r²SCAN+rVV10 run on HfCp(NMe2)3 adsorbed on bare Co(0001), molecular adsorbate, areal density 0.68 nm⁻² (remark: this method missed its lab check) finished: energy of adsorption, negative when adsorption is favorable = -2.28 eV
ωB97X-D3(BJ) run on gaseous Mo(C6H6)(CO)3⁺, doublet, cation of: (benzene)tricarbonylmolybdenum finished: zero-point energy correction = 3.511 eV
r²SCAN with half a core hole run on a-InGaZnO4 obtained at a quenching rate of 3 K ps⁻¹, O atom (neighbours Zn at 1.92 Å (which has 4 O), Zn at 1.95 Å (5 O), In at 2.33 Å (5 O)), quenched structure 2, no defects, broadening of 1 eV, energy axis shifted so the ZnO peak matches experiment (remark: not checked against measurements; a learned potential made the glass) finished: X-ray absorption cross-section σ at O K-edge peak 1 of 3 = 1.08 Mb, cross section at the 2nd of 3 maxima in the O K-edge NEXAFS = 0.67 Mb, O K-edge XANES peak cross-section (peak 3 of 3) = 0.59 Mb
CCSD(T)//ωB97X-D3(BJ) run on gas-phase reaction e + NbFCl3 → NbFCl2 + Cl⁺ + 2e (remark: not checked against measurements) finished: thermochemical threshold E_th(0 K) = 16.92 eV
HSE06 ΔSCF on r²SCAN geometries run on In-Ga-O in the amorphous phase (In:Ga at. ratio 3:1), In atom (with a share of the trapped electrons; neighbours O at 2.08, 2.22, 2.26 and 2.29 Å; nearest metal In at 2.88 Å; 1.91 Å from the defect) at an O vacancy (charge 0; the missing O was bonded to 3 In and 1 Ga; nearest metals In at 1.9 Å, In at 2.2 Å, In at 2.5 Å, Ga at 3.1 Å and Ga at 3.5 Å) (remark: not checked against measurements; a learned potential made the glass; it may ionize in a larger cell; includes a lasting rearrangement of the glass) finished: XPS chemical shift ΔE_b of the In 3d level relative to its mean in the defect-free film = -0.58 eV
harmonic transition-state theory on RPBE//rev-vdW-DF2 run on reaction Ru(acac)(CO)* → Ru(acac)* + CO* on Ru(10-11), acac: acetylacetonate finished: log10(k_1/s⁻¹), forward step, T = 200 °C = 8.6, log10(k_1/s⁻¹), forward step, T = 300 °C = 9.4, log10(k_1/s⁻¹), forward step, T = 400 °C = 10.0
scalar-relativistic r²SCAN run on single gas-phase pair of neutral Li and W atoms, spin-polarized (unrestricted), lowest state found finished: S² expectation value at an internuclear distance of 0.4 Å = 0.75, S² expectation value at an internuclear distance of 0.45 Å = 0.76, S² expectation value at an internuclear distance of 0.5 Å = 0.76, S² expectation value at an internuclear distance of 0.6 Å = 0.76, S² expectation value at an internuclear distance of 0.7 Å = 0.76, S² expectation value at an internuclear distance of 0.8 Å = 0.76
DFT-r2SCAN run on MoSi2 (I4/mmm), Co on Si's site (remark: not checked against measurements) finished: relative formation energy of Co (most stable site = 0) under extreme Mo-rich conditions, at which a native defect forms at no energy cost = 0.00 eV, relative formation energy of Co (most stable site = 0) under extreme Si-rich conditions, at which a native defect forms at no energy cost = 5.19 eV, relative formation energy of Co (most stable site = 0) at chemical potentials midway between the two limits = 0.77 eV
r²SCAN-D4//ωB97X-D3(BJ) run on intermediate of the gas-phase ligand exchange Ru(Me-amd)2(CO)2 + BH3 → RuH(Me-amd)(CO)2 + BH2N(C(CH3)(NCH3))(CH3), singlet, with both the old and the new bonds; Me-amd: N,N'-dimethylacetamidinate (remark: not checked against measurements) finished: enthalpy relative to the separated reactants at 298 K = -198.5 kJ mol⁻¹
LAK on r²SCAN geometries run on amorphous In-Zn oxide (In:Zn = 1:3), Zn atom (neighbours O at 2.00, 2.01, 2.01 and 2.08 Å; H at 2.13 Å; nearest metal Zn at 2.91 Å; 2.13 Å from the defect) at interstitial H (charge 0; as H on metal; nearest metals Zn at 1.7 Å, Zn at 2.1 Å, Zn at 2.5 Å, Zn at 2.8 Å and Zn at 3.1 Å) (remark: a learned potential made the glass; the structure isn't a minimum in HSE06; this form is never the stable one in HSE06) finished: N_s↑ − N_s↓ in the atom's PAW sphere = -0.004 electrons, α minus β p-electron population in the atom's PAW sphere = -0.001 electrons, net spin of d character in the atom's projector augmented-wave sphere = 0.021 electrons
r²SCAN+rVV10 run on PbTiO3 crystallized in a perovskite lattice, (001) thin film at a biaxial misfit strain of +1%, Amm2 symmetry, a ≤ b in pseudocubic notation (remark: not checked against measurements) finished: cell length a = 4.026 Å, lattice parameter b = 4.026 Å, cell length c = 3.867 Å, V/Z = 62.67 Å³, mean bridging-anion bond angle between neighbouring octahedra = 166.5 °
binary-encounter-Bethe (BEB) theory on Hartree-Fock orbitals with an ωB97M-V threshold run on gaseous Ti(SH), name: (sulfanyl)titanium (remark: not checked against measurements; its ionization threshold is unsure; Hartree-Fock's electronic state may differ from DFT's) finished: electron-impact TICS at 8 eV = 0.436 Å², electron-impact TICS at 10 eV = 1.15 Å², electron-impact TICS at 12 eV = 2.26 Å², electron-impact TICS at 15 eV = 3.88 Å², electron-impact TICS at 20 eV = 5.94 Å², electron-impact TICS at 30 eV = 8.01 Å²
r²SCAN-D4/SMD//B3LYP-D4 run on the aqueous cleavage of the Si-Si bond of Si(OSiH3)(SiH3)(OH)-SiH3 (a cluster model of silicon with oxygen) by water, 3 further explicit waters, in pure water, associative path (remark: this method missed its lab check; in ωB97M-V/SMD it lies below a neighboring minimum, so is no barrier from that side) finished: G_rel of the 1st TS (Si–O formation with 2-fold H transfer, 25 °C, separated reactants as reference) = 68.0 kJ mol⁻¹, ΔG(TS3, H transfer) vs. separated reactants at 25 °C = 52.7 kJ mol⁻¹
HSE06 on r²SCAN+rVV10 geometries run on substrate-free film of 4 cation planes cleaved parallel to (111) from a rhombohedral HfO2 crystal (R3), indexed using lattice constants 5.1 × 5.1 × 5.1 Å, uncoated, each face named for its polarity prior to relaxation (remark: not checked against measurements) finished: parent-crystal ΔE vs. bulk monoclinic (P21/c) = 210.9 meV per cation
ωB97M-V//ωB97X-D3(BJ) run on gaseous Nb(NtBu)(NEt2), name: (tert-butylimido)(diethylamido)niobium (remark: a ground state's spin is unsure) finished: cation energy change on optimisation from the neutral molecule's geometry (cation isomerises) = -0.85 eV
r²SCAN+rVV10 run on Ce-substituted Pca2₁ HfO2, 6.25% of cation sites, Hf30Ce2O64 SQS (one configuration), (001) film, in-plane strain -1% biaxial, single domain, long axis labelled 1, polarization axis labelled 3 with its sense taken from the fluorite parent (remark: not checked against measurements) finished: elastic constant C11 = 432 GPa, elastic constant C22 = 415 GPa, elastic constant C33 = 414 GPa, elastic constant C23 = 147 GPa, elastic constant C13 = 136 GPa, elastic constant C12 = 182 GPa
HSE06 on r²SCAN+rVV10 geometries run on tetragonal (P42/nmc) HfO2 with Ca on 3.12% of the cation sites and compensating vacancies on 1.56% of the O sites, clamped to the polar phase's (001) plane at 0% biaxial strain, in its own lowest orientation, one quasi-random Hf31CaO63 cell (remark: not checked against measurements) finished: calculated band gap (counting any defect levels) = 5.8 eV
DFT-HSE06 run on 4H-carborundum, vacancy–Ti complex (VC–TiSi), at the h site of C and the k site of Si, spin moment 0 μB in charge state 0 and 1 μB in charge state -1 (remark: the spin is unsure; a lower electronic state was found; such values missed their lab check) finished: E(q = 0, R_eq of q = -1) − E(q = 0, R_eq of q = 0) = 0.47 eV, Huang–Rhys factor S for relaxation in charge state 0 from the geometry of charge state -1 = 9.5, effective mode energy in charge state 0, one-dimensional 0/-1 configuration coordinate = 43 meV, E(q = -1, R_eq of q = 0) − E(q = -1, R_eq of q = -1) = 0.47 eV, Huang–Rhys factor S for relaxation in charge state -1 from the geometry of charge state 0 = 9.3, effective mode energy in charge state -1, one-dimensional 0/-1 configuration coordinate = 45 meV
DFT-PBEsol run on otherwise H-terminated Si(110), band of the Ge-H stretch of GeH bonded to two Ge (one mode per cell) at the reacting site after the step GeH3* → GeH* + H2(g) (at two bonded surface atoms (Ge-GeH3 and Ge-H)), 1.3 nm² surface cell (remark: the product may have lower forms) finished: ω_harm = 1839 1/cm
PBE0-D3(BJ) run on gaseous TiCp(OH)3 finished: min. d(Ti-C) (central atom–ligand) = 2.378 Å, d_max(Ti-C), center to ligand = 2.384 Å, min. d(Ti-O) (central atom–ligand) = 1.812 Å, d_max(Ti-O), center to ligand = 1.840 Å, q(Ti) of the central atom, IAO = 1.49 e, atoms-in-molecules (AIM) charge of the central Ti atom = 2.21 e
PBE0-D3(BJ) run on the gas-phase reaction AgCp → Ag + Cp finished: shortest Ag-C bond to the ligand that leaves, measured in the reactant before dissociation = 2.159 Å, maximum Ag-C distance to the leaving ligand in the reactant = 3.427 Å, total Wiberg-Mayer bond order to the leaving ligand = 0.88, relaxed force constant of the cleaved bond, before cleavage = 126 N/m, q_Bader(leaving ligand) in the reactant = -0.37 e, vertical electronic dissociation energy (unrelaxed fragments) = 172 kJ mol⁻¹
r²SCAN-D4//ωB97X-D3(BJ) run on gas-phase ion-pair formation e⁻ + Ti(MeCp)Cl3 → Ti(MeCp)Cl2⁺ + Cl⁻ + e⁻ (remark: not checked against measurements) finished: thermochemical threshold E_th(0 K) = 7.69 eV
transition-state theory on r²SCAN+rVV10 run on amorphous SiOCN with 11% H (modelled as Si40O40N18C10H14), one H2O molecule, at one cell's bottleneck, in a ring of 7 Si, 2 N and 5 O atoms, centred 1.33 Å from the nearest atom of the undisturbed glass, closest contact H to O 1.40 Å (remark: not checked against measurements; the glass is a bond-switching model; for the intact gas, which may also react with the glass; uncertain by an order of magnitude or more; a real film may be far more permeable) finished: log_10 of the 200 °C dilute-gas permeability through that cell, expressed in mol s⁻¹ m⁻¹ Pa⁻¹ = -24.0, log_10 of the 400 °C dilute-gas permeability through that cell, expressed in mol s⁻¹ m⁻¹ Pa⁻¹ = -21.8
HSE06 on r²SCAN+rVV10 geometries run on slab model of the orthorhombic Pca21 ZrO2 (001) surface (free-standing, 3 cation layers), polar axis [001], positive face: F⁻ added, negative face: O → F, 1 each per 27 Å² (remark: not checked against measurements) finished: surface formation energy (mean of both faces, relative to the crystal and free HF and H2O at 0 K) = 0.9 J m-2, E_form referenced to monoclinic P21/c bulk and free molecular HF and H2O at 0 K = 579.5 meV per cation, parent-crystal ΔE vs. bulk monoclinic (P21/c) = 62.7 meV per cation, vacuum level of the positively polarized surface relative to the negatively polarized surface = -1.43 eV
binary-encounter-Bethe (BEB) theory on Hartree-Fock orbitals with an ωB97M-V threshold run on gaseous NiF(OH), name: fluoro(hydroxo)nickel (remark: not checked against measurements; Hartree-Fock's electronic state may differ from DFT's) finished: maximum total ionisation cross section by electron impact = 5.61 Å², electron energy at which the ionization cross section peaks = 115 eV
LDA on r²SCAN+rVV10 geometries run on (21-30)-plane 180° domain wall of wz-GaN, IDB* structure, kink-kink separation 2.5 cells, kink-mediated wall motion using the existing kinks, ε_biax = -1% (⊥ polar axis) (remark: not checked against measurements) finished: areal energy density of the domain wall = 422.3 mJ/m², domain-wall sideways-motion barrier per unit area (entire wall advancing one step) = 232.3 mJ/m²
HSE06 on r²SCAN geometries run on an extra Ni atom in hydrogenated amorphous silicon nitride (SiN:H) with 20% H, mean over cells' lowest sites (remark: not checked against measurements; the glass is a bond-switching model; the guest binds to a flaw of the glass in some cells) finished: charge-state transition level (+2/+1) referenced to the VBM = 1.32 eV, charge-state transition level (0/−1) referenced to the VBM = 3.09 eV
PBE0-D3(BJ)/SMD//B3LYP-D4 with 12 explicit outer waters run on the aqueous equilibrium [Zn(H2O)6]²⁺ + C3H3NS ⇌ [Zn(C3H3NS)(H2O)5]²⁺ + H2O, ligand, in any protonation state: thiazole (remark: the same calculation in ωB97M-V/SMD missed its lab check; the method's mean absolute error on like measurements is 2.2 log units) finished: log K for binding at 25 °C = 3.8
DFT (LDA) run on a (111) superlattice of perovskite SrTiO3 and LaScO3, 2 and 2 cation planes in turn, stress-free, space group P1, pseudocubic axes a ≤ b ≤ c, single domain at 0 K and fixed strain (remark: the same calculation in r2SCAN+rVV10 missed its lab check; the cell is polar, so this may be a frozen ferroelectric's response; omits the quantum motion that keeps real SrTiO3 non-polar) finished: orientationally averaged static dielectric constant = 46.4, out-of-plane ε_s = 48.2, ε_a(0) = 46.7, static permittivity in the b direction = 46.2, static dielectric constant along c = 46.3
DD-PBE0 on HSE06 geometries run on zircon-type hafnium(IV) silicate, substitutional Ge impurity at the Hf site (GeHf), charge -1, spin 1/2, about C2v symmetry, nucleus: Hf with 8 O at 2.10 to 2.26 Å, 6.59 Å from the atom with the most spin, mean of 4 alike (remark: this charge is never the stable one; the isotropic part lacks core polarization) finished: Hf-177 isotropic HFCC = 2.94 MHz, axial part (A∥ − A_iso)/2 of the ¹⁷⁷Hf hyperfine tensor = 0.19 MHz
r²SCAN+rVV10 with HSE06 band edges run on 2H-tungsten(IV) sulfide (P63/mmc, #194), substitutional Sn impurity at the W site (SnW), dopant-favourable growth limit, (Δμ_Sn, Δμ_W) = (-0.52, -1.7) eV with respect to the elements (remark: the defect may not keep this charge in a larger cell; not checked against measurements) finished: formation energy in the +2 charge state with the Fermi level at the valence band maximum = 4.89 eV
r²SCAN+rVV10 run on Ti_6/ZrN(100) (clean surface), lowest-energy flat-lying configuration (remark: its magnetic state differs between methods) finished: closest Ti···Ti contact within the cluster = 2.72 Å, shortest bond length to surface N = 1.97 Å, total Bader charge of the cluster = 1.86 e, Hirshfeld-partitioned net spin moment on the supported cluster = 7.4 Bohr magnetons, energy to detach the cluster from the support with its shape held frozen (positive if bound) = 17.25 eV